DFT results

Ga₂AlP₃ (space group P3m1) (constrained to the Ga₂AlAs₃ lattice) was studied in GGA-PBEsol, where its K0 equals 48 GPa.

ordered Sn₁.₅Ge₀.₅C (space group Imm2) was studied in PET-OMat-S (machine-learned potential), where its K0 equals 81 GPa.

Within MACE-MPA-0 (machine-learned potential), Ta₃WSi₈ (space group Immm) is found to have a K0 of 215 GPa.

cubic CaNbO₃ was studied in r²SCAN, where its K0 equals 194 GPa.